First-principles data

formula  symmetry  system  theory  workfunction [eV]
NaCd3  Fm-3m  (112) surface  r2SCAN+rVV10  3.20
Pm4HgS2  #63  (012) surface  r2SCAN+rVV10  3.53
CoPdSb2  #164  (02-21) surface  r2SCAN+rVV10  4.73
Ta2Ni3Si  #194  (11-20) surface  DFT-r2SCAN  4.63
Ti4Rh3  #139  (110) surface  DFT-r2SCAN  4.15
RbTl2Sn2  I4/mmm  (211) surface  r2SCAN+rVV10  3.45
TmTe5  #63  (041) surface  r2SCAN+rVV10  4.98
Zr5AlPb2  #140  (411) surface  DFT-r2SCAN  3.80